[rev-vdW-DF2] Ni(acac)2 adsorbed on Ni/Si-terminated NiSi(111) precovered with 5.2 Cl per nm², 1.54 nm² cell, acac: acetylacetonate (remark: the layer rearranges into a higher form than its reference, and a lower one may exist; the search may have missed a lower arrangement of the layer): shortest adsorbate-to-substrate C–Si bond distance = 1.96 Å, shortest adsorbate-to-substrate O–Si bond distance = 1.78 Å, shortest adsorbate-to-substrate C–Ni bond distance = 2.23 Å, r_max(C–C), adsorbate-internal bonds = 1.52 Å, length of the longest Ni-O bond within the adsorbed species = 1.94 Å, length of the longest C-O bond within the adsorbed species = 1.46 Å